Simulation summary

Formula & Symmetry & Case & Theory & Result \\
\hline
Ta2NbN3 & P-62m & (10-10) surface & RPA, on RPBE's structures & RPA adsorption energy of CO -1.51 eV \\
PdSb$_{32}$O$_{47}$ & P1 & - & r2SCANh & net magnetization 0.0 μ_B/atom \\
Y$_2$MnV$_2$Si$_3$O$_{12}$ & I4$_1$/acd & - & r2SCAN+U & average volume per atom 11 Å^3/atom \\
Ta$_4$Co$_8$Ga$_3$Al & Pm$\bar{3}$m & - & DFT-r2SCAN & spin polarization of the current (negative for minority spin) 100 %; min. plasma freq. over all directions 3.20 eV; maximum plasma frequency over all directions 3.20 eV; resistivity scaling figure of merit ρ$_0$ × λ 25.6 10⁻¹⁶ Ω m²; resistivity times electron mean free path along the axis where the product is smallest 25.6 10⁻¹⁶ Ω m²; resistivity times electron mean free path along the axis where the product is largest 25.6 10⁻¹⁶ Ω m² \\